Computed values

When the breakup of free Si(OH)2⁺ into the OH⁺ fragment ion and its neutral partner Si(OH) is calculated with ωB97M-V//ωB97X-D3(BJ) (remark: not checked against measurements), the dissociation energy at 0 K is 9.27 eV.

When the gas-phase dissociation GaCl2(NMe3)⁺ → GaCl2 + NMe3⁺ is calculated with ωB97M-V//ωB97X-D3(BJ) (remark: not checked against measurements), the dissociation energy at 0 K is 2.63 eV.